Within DD-r²SCANH with spin-orbit coupling, Al2Se2S (Cc) is found to have an energy by which the lowest direct gap exceeds the band gap with the DD-r2SCANH functional of 0.00 eV.